Calculated properties

| Formula | Symmetry | System | Theory | Remark | Result |
|---|---|---|---|---|---|
| ordered Ge0.0625Si0.9375 | #38 | - | DFT (PBEsol) | - | harmonic average of the effective mass of holes over crystal directions 0.211 m_e |
| ordered Ti0.5Zr0.5O2 | #65 | on the lattice of HfZrO4 | PW91 | - | harmonic average of the effective mass of holes over crystal directions 2.133 m_e |
| alpha-GeSe | #62 | +1.5% uniaxial strain along [001] | rev-vdW-DF2 | - | harmonic average of the effective mass of holes over crystal directions 0.372 m_e |
| Ge3Si5 | C2/c | - | PW91 | - | harmonic average of the effective mass of holes over crystal directions 0.162 m_e |
| K2SbNbO6 | #6 | +4.5% shear strain between [100] and [010] | DFT (PBEsol) | doubtful: it relaxed to a cell whose proportions differ from the given one's by over 8% | harmonic average of the effective mass of holes over crystal directions 1.215 m_e; strain energy 7.998 meV per atom; shear stress τ 4.404 GPa |
| KLaHf2O6 | #38 | - | DFT (PBE) | - | harmonic average of the effective mass of holes over crystal directions 1.292 m_e |
| Y2ScAlO6 | P-6m2 | at 6 GPa | DFT (PBEsol) | - | harmonic average of the effective mass of holes over crystal directions 1.365 m_e |
| calcite LuBO3 | R-3c | -2% biaxial strain in the (0001) plane | DFT (PBEsol) | - | harmonic average of the effective mass of holes over crystal directions 1.248 m_e; strain energy 8.256 meV per atom; ⟨σ_∥⟩ (tension positive) -5.680 GPa |
| GaTiTaO6 | #102 | - | DFT (PBE) | - | harmonic average of the effective mass of holes over crystal directions 1.904 m_e |
| KLaGeO4 | P4/nmm | - | mBJ | doubtful | harmonic average of the effective mass of holes over crystal directions 3.304 m_e |
| HfZrO4 | P-4m2 | +1% uniaxial strain along [110] | SCAN | doubtful | harmonic average of the effective mass of holes over crystal directions 1.512 m_e |
| ordered Ga0.4Al0.6N | #160 | - | DFT (PBEsol) | - | harmonic average of the effective mass of holes over crystal directions 0.560 m_e |
| ordered Mg0.2Zn0.8O | #119 | +3% biaxial strain in the (110) plane, other dimensions held | DFT (PBEsol) | - | harmonic average of the effective mass of holes over crystal directions 0.517 m_e; strain energy 17.47 meV per atom; ⟨σ_∥⟩ (tension positive) 7.699 GPa |
| ordered Sn0.25Si0.75C | #215 | +1.6% uniaxial strain along [111] | GFN1-xTB (tight binding) | doubtful | harmonic average of the effective mass of holes over crystal directions 1.047 m_e |
| Ta3NbO10 | Pmm2 | - | DFT (PBE) | - | harmonic average of the effective mass of holes over crystal directions 1.913 m_e |
| BiScO3 | #161 | -1.5% biaxial strain in the (0001) plane, other dimensions held | LDA+SOC | - | harmonic average of the effective mass of holes over crystal directions 1.566 m_e |